DFT results

ordered Ta₀.₅Nb₀.₅Mo₃ (P4/mmm, no. 123) | r2SCAN meta-GGA | unscreened plasma energy of free electrons: 7.18 eV | lowest plasmon: 11.09 eV | plasmonic quality −ε1/ε2 at 633 nm: 0.08 | sunlight absorbed by an opaque piece: 33 % | daylight through a 10 nm film: 16 % | width of hyperbolic range: 0.00 eV
Na₂AgPdCl₆ (P1, no. 1) | r2SCAN meta-GGA | volume: 23.2 Å³ per atom
Li₂CePaSe₄ (P2/m, no. 10) | r2SCAN meta-GGA | mean Bader basin volume (Li): 4.2 Å³ | mean Bader basin volume (Ce): 21.1 Å³ | mean Bader basin volume (Pa): 22.5 Å³ | mean Bader basin volume (Se): 36.2 Å³
TiRh₂P₁₂ (C2/c, no. 15) | r2SCAN meta-GGA | states at the Fermi level: 0.15 per eV per atom
TbZn (Pm-3m) | r2SCAN meta-GGA | formation energy: -0.39 eV per atom
CaCuO₂ (C2/m, no. 12) | r2SCAN meta-GGA | electron density of states mass: 18 m_e | effective density of conduction states at 300 K: 2e+21 per cm³ | distance to the next conduction band of its spin: 2.84 eV | hole mass: 3.0 m_e | hole density of states mass: 9.3 m_e | effective density of valence states at 300 K: 7.2e+20 per cm³
Th₄PSe₄ (C2/m, no. 12) | r²SCAN+rVV10 | states at Fermi level with spin-orbit coupling: 0.41 per eV per atom
ZnAs4 (P21/c) | r2SCAN meta-GGA | mean Bader charge (Zn): 0.65 e | mean Bader charge (As): -0.16 e
Ag₃AuF₆ (P2₁/c, no. 14) | r2SCAN meta-GGA | electrons per atom (filled shells, Ag 4d): 9.9 | band centre from the valence band top (filled shells, Ag 4d): -1.37 eV | electrons per atom (filled shells, Au 5d): 8.7 | band centre from the valence band top (filled shells, Au 5d): -4.14 eV | electrons per atom (filled shells, F 2p): 5.6 | band centre from the valence band top (filled shells, F 2p): -4.27 eV
SrY2CrN4 (Cmcm) | r2SCAN meta-GGA | net magnetic moment: 0.00 μB per atom
MgIn₂P₂ (P6₃/mmc, no. 194) | r2SCAN meta-GGA | formation energy: -0.42 eV per atom
HgZrF₆ (Fm-3m, no. 225) | r²SCAN shifted to the HSE06 gap | refractive index at long wavelengths: 1.45 | electronic permittivity: 2.11 | refractive index at 589 nm: 1.46 | Abbe number: 57 | onset of direct absorption at 1 per μm: 6.57 eV | theoretical onset above band gap: 0.56 eV
CaMg₁₄CrO₁₆ (Pmmm, no. 47) | r²SCAN+U | mean Bader basin volume (Ca): 9.7 Å³ | mean Bader basin volume (Mg): 4.6 Å³ | mean Bader basin volume (Cr): 9.3 Å³ | mean Bader basin volume (O): 14.2 Å³
Tc₂O₂F₃ (C2/c, no. 15) | r2SCAN meta-GGA | hole mass (along c): 1.4 m_e | hole mass (along b): 2.9 m_e | hole mass (normal to the bc plane): 48 m_e
La₅Ru₂In (I4/mcm, no. 140) | r2SCAN meta-GGA | volume: 29.2 Å³ per atom
Y₃ScC₂ (C2/m, no. 12) | r²SCAN+rVV10 | shear modulus: 34.2 GPa | Young's modulus: 87.9 GPa | Poisson ratio: 0.28 | density: 4.29 g/cm³ | hydrostatic bulk modulus: 65.9 GPa | universal anisotropy index: 2.9
ordered Zr₄.₅Ti₀.₅In (P4/mmm, no. 123) | r2SCAN meta-GGA | plasma frequency: 2.68 eV | rms Fermi velocity: 2.62 ×10⁵ m/s | resistivity times mean free path: 19.0 ×10⁻¹⁶ Ω m² | lowest plasma frequency: 2.37 eV | highest plasma frequency: 2.82 eV | resistivity times mean free path along best axis: 16.8 ×10⁻¹⁶ Ω m²
Y5Cu4In (P4/mmm) | r2SCAN meta-GGA | states at the Fermi level per eV per atom of its element (Y 4d): 0.83 | states at the Fermi level per eV per atom of its element (Cu 3d): 0.11 | states at the Fermi level per eV per atom of its element (In 5s): 0.021 | states at the Fermi level per eV per atom of its element (In 5p): 0.37
Rh₄ZnB₃ (Pmmm, no. 47) | r2SCAN meta-GGA | mean Bader charge (Rh): -0.25 e | mean Bader charge (Zn): 0.46 e | mean Bader charge (B): 0.17 e
Y₄AlSb (F-43m, no. 216) | r2SCAN meta-GGA | magnetisation: 0.044 T | spin polarisation at Fermi level: -14 %
C₁₅H₁₃ClN₂O (P2₁, no. 4) | r²SCAN+rVV10 | nearest neighbours (H–N): 1.02 Å | nearest neighbours (C–H): 1.08 Å | nearest neighbours (C–O): 1.24 Å | nearest neighbours (C–N): 1.28 Å | nearest neighbours (C–C): 1.38 Å | nearest neighbours (C–Cl): 1.73 Å
CsRb2IrF6 (Pmmn) | r2SCAN meta-GGA | volume: 21.6 Å³ per atom
Ba₉Mg₄H (I4/m, no. 87) | r2SCAN meta-GGA | theoretical band gap: 0.00 eV
K₂UPu₂Se₆ (C2/m, no. 12) | HSE06 hybrid DFT | theoretical band gap: 1.84 eV